Simulation summary

amorphous FeCoB (atomic ratio Fe:Co:B = 37:31:32) | r2SCAN (remark: a learned potential made the glass) | density ρ 7.496 g/cc | average number of nearest neighbors per atom 11.9 | average bond length 2.372 Å | energy of formation ΔE_f -0.0377 eV/atom
amorphous GeSiTeSe (atomic ratio Ge:Si:Te:Se = 46:15:5:34) | r2SCAN+rVV10 (remark: a learned potential made the glass) | density ρ 4.477 g/cc | Young's modulus of elasticity 40.2 GPa | average number of nearest neighbors per atom 3.22 | average bond length 2.444 Å | energy of formation ΔE_f -0.0576 eV/atom
amorphous Fe83P17 | r2SCAN (remark: a learned potential made the glass) | density ρ 7.198 g/cc | average number of nearest neighbors per atom 12.4 | average bond length 2.574 Å | energy of formation ΔE_f -0.0738 eV/atom
amorphous Al21.8Si11.7Li6.9O59.6 | r2SCAN+rVV10 (remark: a learned potential made the glass) | density ρ 2.675 g/cc | Young's modulus of elasticity 97.4 GPa | mean number of nearest neighbours around a cation 4.16 | average bond length 1.781 Å | energy of formation ΔE_f -3.03 eV/atom
amorphous Si22.7Al11.6Y7O29.3N29.3 | r2SCAN+rVV10 (remark: a learned potential made the glass) | density ρ 3.438 g/cc | Young's modulus of elasticity 160 GPa | mean number of nearest neighbours around a cation 4.48 | average bond length 1.900 Å | energy of formation ΔE_f -2.20 eV/atom
amorphous Si21.5Ba9.6Al3Zr3O63 | r2SCAN+rVV10 (remark: a learned potential made the glass) | density ρ 3.557 g/cc | Young's modulus of elasticity 58.0 GPa | mean number of nearest neighbours around a cation 4.98 | average bond length 2.115 Å | energy of formation ΔE_f -3.17 eV/atom
amorphous Ca7Zr2Cu | r2SCAN (remark: a learned potential made the glass) | density ρ 2.446 g/cc | average number of nearest neighbors per atom 12.1 | average bond length 3.666 Å | energy of formation ΔE_f 0.129 eV/atom
amorphous Si26.2P6.1O67.7 | r2SCAN+rVV10 (remark: a learned potential made the glass) | density ρ 2.301 g/cc | Young's modulus of elasticity 62.7 GPa | mean number of nearest neighbours around a cation 4.03 | average bond length 1.610 Å | energy of formation ΔE_f -2.81 eV/atom
amorphous Ta16.2Nb8.8Ba6.2O68.8 | r2SCAN+rVV10 (remark: a learned potential made the glass) | density ρ 6.317 g/cc | Young's modulus of elasticity 68.3 GPa | mean number of nearest neighbours around a cation 6.22 | average bond length 2.208 Å | energy of formation ΔE_f -3.08 eV/atom
amorphous GeAsS (atomic ratio Ge:As:S = 25:10:65) | a learned potential | density ρ 2.569 g/cc | number density 33.28 atoms/nm³ | average number of nearest neighbors per atom 2.611
amorphous Al13.3Ta13.3Ti6.7O66.7 | r2SCAN+rVV10 (remark: a learned potential made the glass) | density ρ 5.601 g/cc | Young's modulus of elasticity 115 GPa | mean number of nearest neighbours around a cation 5.18 | average bond length 1.905 Å | energy of formation ΔE_f -3.13 eV/atom
amorphous Hf33.2Lu3.5Si2.3O30.5N30.5 | r2SCAN+rVV10 (remark: a learned potential made the glass) | density ρ 9.606 g/cc | Young's modulus of elasticity 161 GPa | mean number of nearest neighbours around a cation 5.72 | average bond length 2.129 Å | energy of formation ΔE_f -2.65 eV/atom